Computed values

We ran rev-vdW-DF2 on CO(ads) on O-precovered Ru(10-15) with an O areal density of 14.8 × 10^14 cm⁻² (slab area 1.35 × 10⁻¹⁴ cm² per cell) (remark: the search may have missed a lower arrangement of the layer) and found that its q_Bader(ads) is -0.01 e, its Δφ on adsorption is -0.22 eV and its highest adsorbate normal-mode frequency (harmonic approximation) is 2035 cm-1. When Si(100)-(2×1) with one Br on each dimer atom and adsorbed H2S (adsorbed without dissociation, 0.85/nm²) is calculated with RPBE-D3//r2SCAN+rVV10 (remark: not checked against measurements), the E_ads (negative for stable adsorption) is -0.20 eV. When a Mo-on-Si substitution (MoSi) in hexagonal TaSi2 in P6222, hexagonal is calculated with RPBE on r2SCAN geometries (remark: not checked against measurements), the defect formation energy of dissolved Mo, chemical potentials fixed by bulk Mo and bulk Si is 2.15 eV. When an In atom (bonded to 6 O; 3.72 Å from the defect) at an O vacancy holding two H (charge 0; as two H on metals; the missing O was bonded to 2 In and 1 Ga; nearest metals Ga at 1.9 Å, In at 2.0 Å, In at 2.5 Å, Zn at 3.1 Å and Ga at 3.4 Å) in InGaZnO4 (amorphous, quench rate = 3 K/ps) is calculated with r2SCAN (remark: not checked against measurements; a learned potential made the glass; with the core hole its sign may differ), the initial-state ΔBE(In 1s) vs. the In mean in the defect-free film is 0.10 eV and the change in the atom's initial-state In 1s binding energy on introducing the defect is 0.09 eV. When gaseous Mo(NtBu)2(OH) (name: bis(tert-butylimido)(hydroxo)molybdenum) is calculated with ωB97M-V//ωB97X-D3(BJ), the contribution of molybdenum 4d atomic orbitals to the molecular orbital holding the excess electron in the relaxed anion is 66 %, the contribution of molybdenum 5s atomic orbitals to the molecular orbital holding the excess electron in the relaxed anion is 29 % and the r.m.s. radius of the attached electron's orbital in the geometry-optimised anion is 1.6 Å. We ran r2SCAN+rVV10 on an inhibitor layer of 3-hexyne (bound by hexyne + H* → C6H11*) on OH-terminated amorphous HfO2 (6.7 OH nm⁻²) (1.19 nm² of surface per supercell) (remark: this method missed its lab check on layers' densities and losses; one patch of a glass that a learned potential made; this layer may not form) and found that its reaction energy per newly adsorbed molecule as the surface density rises from 0 to 0.8 molecules/nm² is -1.91 eV, its reaction energy per newly adsorbed molecule as the surface density rises from 0.8 to 1.7 molecules/nm² is -1.84 eV, its reaction energy per newly adsorbed molecule as the surface density rises from 1.7 to 2.5 molecules/nm² is -1.69 eV and its reaction energy per newly adsorbed molecule as the surface density rises from 2.5 to 3.3 molecules/nm² is -1.25 eV. When an O atom (bonded to 3 In and 1 Zn; 2.88 Å from the defect) at an O vacancy holding one H (charge -1; as H on metal; the missing O was bonded to 3 In; nearest metals Ga at 1.6 Å, In at 2.1 Å, In at 2.1 Å, In at 2.2 Å and In at 3.9 Å) in amorphous In-Ga-Zn oxide (In:Ga:Zn = 10:1:1) is calculated with LAK on r2SCAN geometries (remark: such values missed their lab check; a learned potential made the glass; it may ionize in a larger cell; metals trap two of the electrons, and in HSE06 such forms are almost never as stable as charge +1), the ¹⁷O quadrupolar coupling constant C_Q is 2.57 MHz. We ran r2SCAN+rVV10//rev-vdW-DF2 on CH2CHCHCH2(ads) → CH2CHCCH2(ads) + H(ads) on the Ir(211) surface (remark: not checked against measurements) and found that its ΔE_rxn (species adsorbed separately) is 0.10 eV. We ran PBE0-D3(BJ)//ωB97X-D3(BJ) on e + Ru(C6H6) → C6H6+ + Ru- + e (ion-pair production, gas phase) (remark: not checked against measurements; an atom's spin-orbit lowering may be too small) and found that its thermodynamic threshold (T = 0 K) is 10.05 eV. When a Zn atom (bonded to 5 O; 3.79 Å from the defect) at an O vacancy (charge 0; the missing O was bonded to 1 Ga and 2 Zn; nearest metals Zn at 1.6 Å, Ga at 1.6 Å, Zn at 2.2 Å, Zn at 2.6 Å and Ga at 3.3 Å) in amorphous In-Ga-Zn-O (In:Ga:Zn = 1:3:6) is calculated with r2SCAN (remark: such values missed their lab check; a learned potential made the glass), the C_Q (e²qQ/h) of ⁶⁷Zn is -5.4 MHz and the asymmetry ηQ of the quadrupole coupling tensor is 0.51. When the etch reaction ZrF4(s) + 2 HNMe2(g) → ZrF2(NMe2)2(g) + 2 HF(g) of bulk ZrF4 crystal in C2/c is calculated with ωB97M-V//r2SCAN+rVV10 (remark: only r2SCAN+rVV10 has a lab check's verdict), the overall reaction energy per removed atom is 4.97 eV. We ran transition-state theory on rev-vdW-DF2//r2SCAN+rVV10 (no better than guessing on published processes) on the initial uptake of RuO4 with no inhibitor on bare Ru(0001) versus hydroxylated wurtzite ZnO(0001), with 5.6 bridging OH per nm² (P_prec = 10 Pa) (remark: this method missed its lab check on sticking probabilities; first steps on ideal surfaces, not a film's selectivity; the limits are for a further step that takes 1 s or no time; this approach missed its lab check on selectivity; uptake on Ru(0001) may be too high; uptake on ZnO is rough) and found that its lower limit of log10 of the uptake-rate ratio Ru(0001)/ZnO at 150 °C is 0.0, its lower limit of log10 of the uptake-rate ratio Ru(0001)/ZnO at 250 °C is 0.1, its lower limit of log10 of the uptake-rate ratio Ru(0001)/ZnO at 350 °C is 0.4, its upper bound on log10 of the uptake-rate ratio, Ru(0001) to ZnO, at 150 °C is 8.2, its upper bound on log10 of the uptake-rate ratio, Ru(0001) to ZnO, at 250 °C is 9.8 and its upper bound on log10 of the uptake-rate ratio, Ru(0001) to ZnO, at 350 °C is 10.9.